DFT results

Compound & Space group & Functional & Result \\
\hline
SrTcBr$_6$ & C2/m, no. 12 & r²SCAN+rVV10 & monolayer thickness excluding van der Waals radii 3.67 Å; interlayer d-spacing of the bulk 5.54 Å; shortest interlayer contact 3.76 Å \\
ScPSe$_2$S$_2$ & P$\bar{1}$, no. 2 & r²SCAN+rVV10 & monolayer thickness excluding van der Waals radii 5.29 Å; interlayer d-spacing of the bulk 6.86 Å; shortest interlayer contact 3.64 Å \\
Pb$_2$TeBr$_2$ & P$\bar{3}$m1, no. 164 & r²SCAN+rVV10 & monolayer thickness excluding van der Waals radii 7.12 Å; layer strain upon isolation from the bulk -0.9 %; interlayer d-spacing of the bulk 9.79 Å; shortest interlayer contact 3.83 Å \\
C$_{12}$H$_8$N$_2$NaO$_8$P & P$\bar{1}$, no. 2 & r²SCAN+rVV10 & monolayer thickness excluding van der Waals radii 10.14 Å; interlayer d-spacing of the bulk 9.97 Å; shortest interlayer contact 2.29 Å \\
GdSbO$_2$Br$_2$ & P4mm, no. 99 & r²SCAN+rVV10 & monolayer thickness excluding van der Waals radii 5.60 Å; layer strain upon isolation from the bulk -0.6 %; interlayer d-spacing of the bulk 7.95 Å; shortest interlayer contact 3.66 Å \\
C$_9$H$_6$CoN$_6$O$_2$ & C2/m, no. 12 & r²SCAN+rVV10 & monolayer thickness excluding van der Waals radii 6.25 Å; interlayer d-spacing of the bulk 6.32 Å; shortest interlayer contact 2.18 Å \\
InS & P6$_3$/mmc, no. 194 & r²SCAN+rVV10 & monolayer thickness excluding van der Waals radii 5.15 Å; layer strain upon isolation from the bulk -0.3 %; interlayer d-spacing of the bulk 8.15 Å; shortest interlayer contact 3.76 Å \\
Nb$_5$S$_8$ & P312, no. 149 & r²SCAN+rVV10 & monolayer thickness excluding van der Waals radii 22.07 Å; layer strain upon isolation from the bulk 0.0 %; interlayer d-spacing of the bulk 24.92 Å; shortest interlayer contact 3.44 Å \\